Calculated properties

Q: What does r2SCAN give for KAg2PSe4 in I-42m?
A: The me* is 0.19 m_e.

Q: What does r2SCAN give for Na2CaHfTe4 in P2/m (remark: doubtful)?
A: The me* is 0.42 m_e.

Task: estimate the PBEsol result for Cu2ScInW4O16 in C2 (remark: doubtful).
Answer: me* 2.39 m_e

Task: estimate the HSE06 result for Au4Se4Br3F in P1.
Answer: me* 0.39 m_e

Task: estimate the BEEF-vdW result for HfZrCo2As2 in P-4m2 (remark: doubtful).
Answer: me* 0.52 m_e

Q: What does LDA give for KYSSe in R3m?
A: The me* is 0.49 m_e.

Q: What does r2SCAN+rVV10 give for K2Ca2I5Br in P1?
A: The me* is 0.33 m_e.

Task: estimate the PBEsol result for PbHg2ZnS4 in Pmm2.
Answer: me* 0.26 m_e

Task: estimate the WC result for Cu3Sc3SiSe8 in P-4.
Answer: me* 0.53 m_e

Task: estimate the vdW-DF2 result for KBeP in P-6m2.
Answer: me* 0.33 m_e

Q: What does LDA give for AcScTeO6 in P312?
A: The me* is 0.51 m_e.

Task: estimate the r2SCAN+D3(BJ) result for Cu2AlGaTe4 in I-4.
Answer: me* 0.23 m_e